| Crystal | Space group | Theory | CIE 1976 lightness | CIELAB a* (+ red, − green) | CIELAB yellow-blue coordinate b* | CIELAB chroma C* |
|---|---|---|---|---|---|---|
| Pt2MgLa2 | #127 | r2SCAN | 72 | 11 | 0.00 | 11 |